First-principles data

| Crystal | Symmetry | System | Functional | Theoretical Eg [eV] | experiment |
|---|---|---|---|---|---|
| MoO3 | Cmcm | +2% uniaxial strain along [100] | evGW@r²SCAN | 1.0 | unstrained MoO3 (Pnma): optical gap = 3.05 eV (direct edge, optical spectra) |